PBEsol+D3(BJ) gives InSbTe2S [Cm, monoclinic] (remark: doubtful: it includes the strain energy of another functional's geometry) a mixing energy relative to InSbS3 and InSbTe3 in the P3m1 structure of 33.8 meV per atom.